Computed values

DFT (r2SCAN) predicts that a (11-20)-oriented surface of SrAuAs (strontium gold arsenide) (P6_3/mmc) (d_slab = 6.7 Å) has a mean distance to the nearest neighbour of 2.737 Å, a distance between the film's outermost nuclei of 4.867 Å and a shortest distance between two atoms of 2.509 Å.

DFT-PBEsol gives pyrite PdN2 (110) (Pa-3) (d_slab = 6.9 Å) a mean distance to the nearest neighbour of 1.381 Å and a shortest distance between two atoms of 1.128 Å.

DFT-PBEsol predicts that the (11-20) surface of YbCuSb (P63mc) (6.7 Å film) has a mean distance to the nearest neighbour of 2.750 Å, a distance between the film's outermost nuclei of 4.771 Å and a shortest distance between two atoms of 2.614 Å.

hybrid DFT (HSE06) gives a (100)-oriented surface of InGa5N6 (indium gallium nitride) (C2) (d_slab = 14.6 Å) a mean distance to the nearest neighbour of 1.933 Å, a distance between the film's outermost nuclei of 13.23 Å and a shortest distance between two atoms of 1.844 Å.

DFT-PBEsol predicts that the (100) surface of VCoPtPd (I-4m2) (7.5 Å film) (remark: doubtful) has a mean distance to the nearest neighbour of 2.536 Å, a distance between the film's outermost nuclei of 5.768 Å and a shortest distance between two atoms of 2.501 Å.

DFT (r2SCAN) gives intermetallic Sr2Pd2Ga (100) (Immm) (d_slab = 8.6 Å) a mean distance to the nearest neighbour of 2.718 Å, a distance between the film's outermost nuclei of 6.976 Å and a shortest distance between two atoms of 2.475 Å.

DFT (r2SCAN) gives intermetallic CaPt2Ga2 (100) (P4/nmm) (d_slab = 6.1 Å) a mean distance to the nearest neighbour of 2.592 Å, a distance between the film's outermost nuclei of 4.760 Å and a shortest distance between two atoms of 2.446 Å.

DFT (r2SCAN) predicts that the (001) surface of Pt2Pd2Ni5 (C2/m) (11.0 Å film) has a mean distance to the nearest neighbour of 2.479 Å, a distance between the film's outermost nuclei of 9.240 Å and a shortest distance between two atoms of 2.374 Å.

DFT (r2SCAN) gives intermetallic Zr4Ag3 (100) (I4/mmm) (d_slab = 6.7 Å) a mean distance to the nearest neighbour of 2.915 Å, a distance between the film's outermost nuclei of 5.391 Å and a shortest distance between two atoms of 2.871 Å.

hybrid DFT (HSE06) predicts that the (001) surface of Ba2In2O5 (C2/m) (5.9 Å film) has a mean distance to the nearest neighbour of 2.130 Å, a distance between the film's outermost nuclei of 5.085 Å and a shortest distance between two atoms of 1.989 Å.

DFT (r2SCAN) gives the (010) surface of Ti3Ru3Ni2Al2 (Amm2) (8.3 Å film) a mean distance to the nearest neighbour of 2.514 Å, a distance between the film's outermost nuclei of 6.415 Å and a shortest distance between two atoms of 2.456 Å.

DFT (r2SCAN) predicts that a (100)-oriented surface of Sr2PtI (strontium platinum iodide) (P2_1/m) (d_slab = 12.3 Å) has a mean distance to the nearest neighbour of 3.142 Å, a distance between the film's outermost nuclei of 10.32 Å and a shortest distance between two atoms of 2.849 Å.

DFT (r2SCAN) gives a (010)-oriented surface of Nb5Te (niobium telluride) (Cmmm) (d_slab = 20.6 Å) a mean distance to the nearest neighbour of 2.858 Å, a distance between the film's outermost nuclei of 18.39 Å and a shortest distance between two atoms of 2.807 Å.

DFT (r2SCAN) gives PtGeTe (010) (Pca2_1) (d_slab = 6.3 Å) a mean distance to the nearest neighbour of 2.533 Å, a distance between the film's outermost nuclei of 4.606 Å and a shortest distance between two atoms of 2.474 Å.

DFT-PBEsol predicts that a (100)-oriented surface of GdCuS2 (gadolinium copper sulfide) (P2_1/c) (d_slab = 12.5 Å) has a mean distance to the nearest neighbour of 2.358 Å, a distance between the film's outermost nuclei of 11.52 Å and a shortest distance between two atoms of 2.231 Å.

hybrid DFT (HSE06) predicts that intermetallic Rb3AuSn4 (100) (Pmmn) (d_slab = 10.6 Å) has a mean distance to the nearest neighbour of 3.071 Å, a distance between the film's outermost nuclei of 10.45 Å and a shortest distance between two atoms of 2.802 Å.

hybrid DFT (HSE06) gives a (010)-oriented surface of InGa4As5 (indium gallium arsenide) (Cm) (d_slab = 8.1 Å) a mean distance to the nearest neighbour of 2.459 Å, a distance between the film's outermost nuclei of 6.859 Å and a shortest distance between two atoms of 2.422 Å.

DFT (r2SCAN) predicts that the (11-20) surface of TaNbN2 (P-6m2) (8.8 Å film) has a mean distance to the nearest neighbour of 2.149 Å, a distance between the film's outermost nuclei of 7.216 Å and a shortest distance between two atoms of 2.036 Å.

DFT (r2SCAN) predicts that intermetallic Ba6Mg2In (100) (Fmmm) (d_slab = 6.1 Å) has a mean distance to the nearest neighbour of 3.552 Å, a distance between the film's outermost nuclei of 3.172 Å and a shortest distance between two atoms of 3.459 Å.

DFT (r2SCAN) predicts that a (001)-oriented surface of Y2InN (yttrium indium nitride) (Cmcm) (d_slab = 4.8 Å) has a mean distance to the nearest neighbour of 2.514 Å, a distance between the film's outermost nuclei of 2.777 Å and a shortest distance between two atoms of 2.261 Å.

DFT (r2SCAN) gives intermetallic Mg2IrAl3 (10-10) (P6_3/mmc) (d_slab = 4.5 Å) a mean distance to the nearest neighbour of 2.700 Å, a distance between the film's outermost nuclei of 3.078 Å and a shortest distance between two atoms of 2.604 Å.

DFT-PBEsol gives intermetallic MnFe7 (010) (Cmmm) (d_slab = 3.9 Å) (remark: doubtful) a mean distance to the nearest neighbour of 2.355 Å, a distance between the film's outermost nuclei of 2.002 Å and a shortest distance between two atoms of 2.132 Å.

DFT (r2SCAN) gives SrIrBN (100) (P4/nmm) (d_slab = 9.4 Å) a mean distance to the nearest neighbour of 1.899 Å, a distance between the film's outermost nuclei of 7.519 Å and a shortest distance between two atoms of 1.343 Å.

DFT (r2SCAN) gives a (100)-oriented surface of BaNiGe (barium nickel germanide) (Pnma) (d_slab = 8.8 Å) a mean distance to the nearest neighbour of 2.574 Å, a distance between the film's outermost nuclei of 7.338 Å and a shortest distance between two atoms of 2.276 Å.

DFT-PBEsol gives intermetallic Li3SmBi2 (11-20) (P-3m1) (d_slab = 7.0 Å) a mean distance to the nearest neighbour of 2.843 Å, a distance between the film's outermost nuclei of 4.926 Å and a shortest distance between two atoms of 2.741 Å.

DFT (r2SCAN) predicts that a (001)-oriented surface of ZrNiGe (zirconium nickel germanide) (Pnma) (d_slab = 14.6 Å) has a mean distance to the nearest neighbour of 2.507 Å, a distance between the film's outermost nuclei of 13.43 Å and a shortest distance between two atoms of 2.337 Å.

DFT-PBEsol gives a (001)-oriented surface of FeB (iron boride) (Pnma) (d_slab = 5.9 Å) a mean distance to the nearest neighbour of 1.889 Å, a distance between the film's outermost nuclei of 4.884 Å and a shortest distance between two atoms of 1.678 Å.

DFT (r2SCAN) gives intermetallic BaAu2Ga2 (100) (I4/mmm) (d_slab = 9.1 Å) a mean distance to the nearest neighbour of 2.778 Å, a distance between the film's outermost nuclei of 6.881 Å and a shortest distance between two atoms of 2.598 Å.

DFT (r2SCAN) predicts that a (100)-oriented surface of Mg2ZnN2 (magnesium zinc nitride) (I4/mmm) (d_slab = 7.8 Å) has a mean distance to the nearest neighbour of 1.910 Å, a distance between the film's outermost nuclei of 6.795 Å and a shortest distance between two atoms of 1.810 Å.

DFT-PBEsol predicts that the (110) surface of Au8Ag3In2 (Cmmm) (21.0 Å film) has a mean distance to the nearest neighbour of 2.743 Å, a distance between the film's outermost nuclei of 19.13 Å and a shortest distance between two atoms of 2.669 Å.

DFT (r2SCAN) predicts that Sc3Cu3SiGe2 (10-10) (P-62m) (d_slab = 5.6 Å) has a mean distance to the nearest neighbour of 2.552 Å, a distance between the film's outermost nuclei of 4.548 Å and a shortest distance between two atoms of 2.449 Å.

DFT (r2SCAN) gives intermetallic Zr3Ir2RhAl3 (10-10) (P-62m) (d_slab = 12.2 Å) a mean distance to the nearest neighbour of 2.621 Å, a distance between the film's outermost nuclei of 10.67 Å and a shortest distance between two atoms of 2.520 Å.